When SrCaHg2 in Fm-3m is calculated with r²SCAN, from the optical spectrum, the plasma energy of the free electrons is 5.70 eV.